We ran SevenNet-l3i5 (machine-learned potential) on a neutral vacancy on the hafnium sublattice (VHf) in Co3Hf2Si4 (P21/c) (36-atom supercell, elemental reference states) and found that its formation energy is 3.05 eV.